| Formula | Case | Functional | Remark | R(F-H) in the transition-state geometry, new bond [Å] | R(Ge-H) in the transition-state geometry, bond broken [Å] | R(Si-F) in the transition-state geometry, bond broken [Å] | Lower bound on ν‡ (imaginary mode, absolute value) [cm⁻¹] |
|---|---|---|---|---|---|---|---|
| otherwise H-covered Si(110) | reaction F* + H* → HF(g) (recombinative desorption) at two top atoms that face each other across a trough (Si-F and Ge-H), 1.25 nm² cell | r2SCAN+rVV10 | the saddle may be that of another motion | 0.96 | 3.12 | 2.07 | 293 |